Calculated properties

LAK on r2SCAN geometries gives a Ga atom (bonded to 4 O; 3.71 Å from the defect) at interstitial H (charge -1; as H on metal; nearest metals Ga at 1.7 Å, Zn at 1.8 Å, Ga at 2.5 Å, In at 2.9 Å and In at 3.2 Å) in a-InGaZnO4 (cooling rate 3 K/ps) (remark: such values missed their lab check; a learned potential made the glass; usually not the lowest form at this charge; the sign means little, as η is near 1) a nuclear quadrupole coupling constant C_Q of ⁷¹Ga of 13.3 MHz.

LAK on r2SCAN geometries gives a Ga atom (bonded to 4 O at 1.83 to 1.86 Å) in amorphous Ga2O3 (defect-free, quenched sample 3) (remark: such values missed their lab check; a learned potential made the glass) a nuclear quadrupole coupling constant C_Q of ⁷¹Ga of 28.0 MHz.

HSE06 on r2SCAN geometries gives a Ga atom (neighbours O at 1.84, 1.89, 2.03 and 2.13 Å; H at 1.62 Å; nearest metal Zn at 2.83 Å; 1.62 Å from the defect) at an O vacancy holding one H (charge +1; as H on metal; the missing O was bonded to 3 Ga and 1 Zn; nearest metals Ga at 1.8 Å, Ga at 2.2 Å, Ga at 2.3 Å, Zn at 2.3 Å and Ga at 2.9 Å) in amorphous phase of In-Ga-Zn-O with 1:3:2 cation stoichiometry (remark: such values missed their lab check; a learned potential made the glass; the sign means little, as η is near 1) a nuclear quadrupole coupling constant C_Q of ⁷¹Ga of 21.8 MHz and an asymmetry parameter η of the electric field gradient tensor of 0.90.